Calculated properties

[GGA-PBE] Al5GaN6 (space group P31m, trigonal): electron effective mass = 0.29 electron masses
[PBE+D3(BJ)] HfSSe (space group C2/m, monoclinic), isolated sheet, layer count 3 (remark: doubtful): electron effective mass = 0.32 electron masses
[LDA] ordered SnPtSe3.5S0.5, isolated sheet: electron effective mass = 0.69 electron masses
[GGA-PBE] Zr4Co4Bi3Sb (space group P-43m, cubic): electron effective mass = 1.66 electron masses
[PBE+D4] ordered AlTe0.375Se0.375S0.25 (space group Pm, monoclinic): electron effective mass = 0.56 electron masses
[GLLB-SC] WSeTe (space group P-3m1), sheet, 2 layers: electron effective mass = 0.36 electron masses
[GGA-PBEsol] ordered Hf0.5Ti0.5S2 (space group P2/m, monoclinic), isolated sheet, layer count 2 (remark: doubtful): electron effective mass = 0.50 electron masses
[LDA] PtS2 (space group P-3m1, trigonal), isolated sheet, 1-layer slab: electron effective mass = 0.36 electron masses
[GGA-PBE] Mg2Zn2Si4P5N3 (space group P1, triclinic): electron effective mass = 0.28 electron masses
[WC] Ge2N2O (space group Cmc21, orthorhombic): electron effective mass = 0.32 electron masses
[LDA] BN (space group P-6m2, hexagonal), isolated sheet, layer count 2: electron effective mass = 0.50 electron masses
[r2SCAN+rVV10] ordered Sb2S0.5Se1.5Te (space group Cm, monoclinic) (remark: doubtful): electron effective mass = 1.14 electron masses
[PBE+D3(BJ)] ordered Na0.125Li0.875F (space group Fm-3m, cubic): electron effective mass = 0.81 electron masses
[PBEsol+U] Ti4N4SO (space group Cm, monoclinic): electron effective mass = 0.93 electron masses
[PBE+D3(BJ)] 1T-SnSe2, isolated sheet, layer count 3: electron effective mass = 0.44 electron masses
[GGA-PBE] Zn2SeO (space group Cmmm, orthorhombic): electron effective mass = 0.10 electron masses